We ran DFT-PBEsol on ordered Mg₀.₇₅Zn₀.₂₅O [Pmmm, #47] (+2% biaxial strain parallel to (100), zero out-of-plane strain) and found that its total (electronic + ionic) dielectric constant is 15.0. We ran DFT-PBEsol on Ba2NbIrO6 [Fm-3m] (remark: doubtful) and found that its total (electronic + ionic) dielectric constant is 23.1. When RbVN₂ [Fd3̄m, #227] is calculated with DFT-PBEsol (remark: doubtful), the total (electronic + ionic) dielectric constant is 65.7. We ran DFT-r2SCAN on Ti2N2S [Cmc21] and found that its total (electronic + ionic) dielectric constant is 14.0. When AgF2H [R-3m] (+1% biaxial strain in the (0001) plane) is calculated with DFT-PBEsol, the total (electronic + ionic) dielectric constant is 7.2. We ran DFT-PBEsol on Sr2SiCN4 [C2/m] (-2.4% biaxial strain in the (001) plane, other dimensions held) and found that its total (electronic + ionic) dielectric constant is 8.5. We ran GAM on LiGeBiSe₃ [P3m1, #156] and found that its total (electronic + ionic) dielectric constant is 87.4. We ran DFT-PBEsol on Ag₂ZnSiS₄ [I4̄, #82] and found that its total (electronic + ionic) dielectric constant is 9.3. We ran DFT-PBEsol on ordered MgSn₀.₅Si₀.₅N₂ [I4̄, #82] (+2% uniaxial strain parallel to [001]) and found that its total (electronic + ionic) dielectric constant is 9.4. When LuBiO4 [P21/c] is calculated with r2SCAN+D3(BJ) (remark: doubtful), the total (electronic + ionic) dielectric constant is 24.0. We ran DFT-r2SCAN on CsUO₃Br [P2₁/m, #11] (+1% uniaxial strain parallel to [010]) and found that its total (electronic + ionic) dielectric constant is 9.8. When high-temperature La₂WO₆ is calculated with DFT-PBEsol, the total (electronic + ionic) dielectric constant is 21.7. We ran DFT-PBEsol on NaIn2Cl3 [Immm] and found that its total (electronic + ionic) dielectric constant is 25.3. We ran DFT-PBEsol on wurtzite cadmium monosulfide (remark: doubtful) and found that its total (electronic + ionic) dielectric constant is 9.6. In the lab, it shows a static permittivity of 8.9 (300 K). When InGa₃Al₂N₆ [C222, #21] ((001) biaxial strain, ε = -2%) is calculated with DFT-r2SCAN, the total (electronic + ionic) dielectric constant is 9.5. We ran DFT-r2SCAN on UCd₂O₅ [C2/c, #15] and found that its total (electronic + ionic) dielectric constant is 14.4. We ran DFT-PBEsol on GaBN₂ [P3m1, #156] (+2% biaxial strain parallel to (0001), zero out-of-plane strain) and found that its total (electronic + ionic) dielectric constant is 11.5. When Na2SiMoN4 [I-4] is calculated with DFT-PBEsol, the total (electronic + ionic) dielectric constant is 12.6. When Li₄UO₅ [I4/m, #87] is calculated with N12, the total (electronic + ionic) dielectric constant is 16.7. We ran DFT-PBEsol on LiF₂H [R3̄m, #166] (+4.5% biaxial strain parallel to (112̄0), zero out-of-plane strain) (remark: doubtful) and found that its total (electronic + ionic) dielectric constant is 12.9. We ran DFT-PBEsol on B4 magnesium selenide and found that its total (electronic + ionic) dielectric constant is 7.3. We ran DFT-PBEsol on Mg₂NaAlSe₄ [I4̄2m, #121] and found that its total (electronic + ionic) dielectric constant is 7.4. When CsScH₂P₂O₈ [P2₁/c, #14] (+3% uniaxial strain parallel to [100]) is calculated with DFT-PBEsol, the total (electronic + ionic) dielectric constant is 9.0. We ran DFT-PBEsol on Ga2AlAs2P [Imm2] (remark: doubtful) and found that its total (electronic + ionic) dielectric constant is 13.4.